DFT results

Within rev-vdW-DF2, the reaction SiH2Br2* → SiHBr2* + H* on Mo(321) (remark: this method missed its lab check; the path may rise further; it probably has a faster way to split; only an estimate, as no saddle converged; a reactant or product has no intact minimum) is found to have a transition-state energy relative to the adsorbed reactant of 0.29 eV and an apparent activation energy relative to the gas-phase reactant of -0.73 eV.
CH$_3$CH(CH$_2$)CH$_3$ transfer from Al(CH$_3$CH(CH$_2$)CH$_3$)3Cl* to the Al/Sc-terminated Al$_3$Sc(111) surface to give Al(CH$_3$CH(CH$_2$)CH$_3$)2Cl* and CH$_3$CH(CH$_2$)CH$_3$* was studied in optB88-vdW//rev-vdW-DF2 (remark: the same calculation in rev-vdW-DF2 missed its lab check), where its transition-state energy relative to the adsorbed reactant equals 0.85 eV.
Within rev-vdW-DF2, the reaction CH2CH* → CH2C* + H* on Mo/N-terminated β-Mo2N(001) (remark: this method missed its lab check) is found to have a transition-state energy relative to the adsorbed reactant of 0.10 eV.
the decomposition SiHF* → SiF* + H* over Si-terminated PtSi(011), indexed with b < a < c was studied in r²SCAN+rVV10//rev-vdW-DF2 (remark: the same calculation in rev-vdW-DF2 missed its lab check; the barrier may be too low, as DFT didn't follow the whole path), where its transition-state energy relative to the adsorbed reactant equals 0.47 eV.
the reaction O3* → O2* + O* on Rh(111) precovered with 6.0 Cl per nm² (1.01 nm² cell) was studied in rev-vdW-DF2 (remark: this method missed its lab check on clean surfaces' barriers; an adsorbed state may be short-lived; it may split as it lands; the saddle has no imaginary mode on a rigid slab; the saddle is mainly another motion than the bond's breaking), where its transition-state energy relative to the adsorbed reactant equals 0.12 eV.
the reaction SiCl4* → SiCl3* + Cl* on Ru/Si-terminated CsCl-type RuSi(110) was studied in RPBE//rev-vdW-DF2 (remark: DFT didn't follow the whole path; the reactant is unbound in this method, so this means little), where its transition-state energy relative to the adsorbed reactant equals 1.11 eV.
the surface reaction BF$_3$_ads → BF$_2$_ads + F_ads on single-crystal Ir(211) was studied in RPBE//rev-vdW-DF2 (remark: the reactant is unbound in this method, so this means little), where its transition-state energy relative to the adsorbed reactant equals 0.52 eV.
Within rev-vdW-DF2, CH$_2$NH$_2$(a) → CH$_2$(a) + NH$_2$(a) on the ruthenium (10$\bar{1}$1) surface (remark: this method missed its lab check) is found to have a transition-state energy relative to the adsorbed reactant of 1.07 eV.
the decomposition SiI$_2$* → SiI* + I* over Si-terminated IrSi(011), indexed with b < a < c was studied in optB88-vdW//rev-vdW-DF2 (remark: the same calculation in rev-vdW-DF2 missed its lab check), where its transition-state energy relative to the adsorbed reactant equals 0.30 eV and its apparent activation energy relative to the gas-phase reactant equals -2.97 eV.
Within RPBE//rev-vdW-DF2, Al(CH$_3$)Cl$_2$(a) → Al(CH$_3$)Cl(a) + Cl(a) on IrAl(110)-Al/Ir is found to have a transition-state energy relative to the adsorbed reactant of 0.32 eV and an apparent activation energy relative to the gas-phase reactant of -0.61 eV.
the reaction CO* → C* + O* on Si-terminated MnP-type RhSi(011) (axes b < a < c) was studied in r²SCAN+rVV10//rev-vdW-DF2 (remark: the same calculation in rev-vdW-DF2 missed its lab check; a much lower path may exist), where its transition-state energy relative to the adsorbed reactant equals 2.57 eV and its apparent activation energy relative to the gas-phase reactant equals 1.25 eV.
Within RPBE//rev-vdW-DF2, the reaction Al(CH3CH(CH2)CH3)I* → Al(CH3CH(CH2)CH3)* + I* on Al-terminated Al3Ti(110) is found to have a transition-state energy relative to the adsorbed reactant of 0.10 eV.